Computed values

Task: estimate the DFT (r2SCAN) result for YHO2 [P21/m].
Answer: mean distance from Y to its 7 nearest neighbours 2.338 Å